Simulation summary

Q: What does r2SCAN+rVV10 shifted to the HSE06 gap give for C6H6Cl2CuN4 (P-1, No. 2)?
A: The static refractive index n(0) is 1.78, the electronic part of the relative permittivity (εel) is 3.15, the n at 589 nm is 1.81, the Δn(λ → ∞) is 0.418, the birefringence at a wavelength of 589 nm is 0.455 and the Abbe's number is 28.